| formula | symmetry | functional | energy of formation [eV/atom] | lab value |
|---|---|---|---|---|
| AlCuIr2 | Fm-3m | r²SCAN | -0.41 | - |
| wurtzite LaN | P63mc | r²SCAN+rVV10 | -1.54 | LaN (Fm-3m): formation enthalpy = -301.5 kJ/mol (298 K) |
| Ho2LuNi2 | C2/m | r²SCAN | -0.36 | - |
| Lu3HfCN3 | R3m | r²SCAN | -1.76 | - |
| Hg2O4Si | Fddd | r²SCAN | -1.51 | - |
| HfGa2 | I41/amd | r²SCAN | -0.50 | - |
| NpBi2 | Cmce | r²SCAN | -0.51 | - |
| O2Sn | P4_2/nmc | HSE06+D3 | -1.63 | O2Sn (tetragonal, P42/mnm): formation enthalpy = -577.6 kJ/mol, or -1.995 eV/atom (298.15 K) |
| EuIn2Rh | Cmcm | r²SCAN | -0.66 | - |
| Ba2RhTaO6 | Fm-3m | r²SCAN | -2.73 | - |
| InLu3Pt2Y2 | Cmcm | r²SCAN | -0.85 | - |
| CoPTh | P6_3/mmc | r²SCAN | -1.11 | - |
| Te8Zr11 | C2/m | r²SCAN+rVV10 | -0.89 | - |
| Hf3Nb2Ga3 | P63/mcm | r²SCAN | -0.54 | - |
| Td-IrNbTe4 | - | r²SCAN+rVV10 | -0.47 | - |
| MgO9Sr3Ta2 | P-3c1 | r²SCAN | -3.32 | - |
| NaCl-type BaO | - | r²SCAN+rVV10 | -2.83 | formation enthalpy = -548 kJ/mol (298.15 K) |
| K2TaSbO6 | Fm-3m | r²SCAN | -2.35 | - |
| ordered Rb0.5K0.5SiH3 | R-3m | r²SCAN | -0.16 | - |
| BaCl6Ge2 | C2/m | vdW-DF-cx | -1.51 | - |
| cubic AgIn5S8 | - | r²SCAN | -0.73 | - |
| AlSe2Tl | C2/m | HSE06+D3 | -0.81 | - |
| CsSe3YZn | Cmcm | r²SCAN | -1.67 | - |
| Cd2I6Sr | P-31m | r²SCAN+rVV10 | -1.10 | - |
| ThOsSi | P4/nmm | PBE | -0.67 | - |
| BrCuSe2 | P2_1/c | r²SCAN+rVV10 | -0.24 | - |
| Ca2PdPt | Fm-3m | r²SCAN | -0.82 | - |
| RaAgAs | P63/mmc | r²SCAN+rVV10 | -0.84 | - |
| NbO4Sc | P-1 | r²SCAN | -3.25 | - |
| Br3KPb | R-3 | r²SCAN+rVV10 | -1.41 | - |
| MgNi4Tb | F-43m | r²SCAN | -0.35 | - |
| PdS6Cl2 | Cmce | vdW-DF3-opt2 | -0.21 | - |